With DFT-PBEsol, we obtain for a neutral tellurium monovacancy (V_Te) (next to 3 Sc) in ScSbSeTe2 in R3m (biaxial ε_∥ = -1%, (0001) plane in the ordered lattice's basis, cell size 35 atoms, μ_i at pure-element values) a defect formation energy of 2.63 eV. Calculations on a neutral molybdenum monovacancy (v_Mo) in MoVTe4 in P-6m2 (pure-element reservoirs, 24-atom supercell) with MACE-MPA-0 (machine-learned potential) (remark: doubtful: it includes the strain energy of another functional's geometry) yield a defect formation energy of 2.02 eV.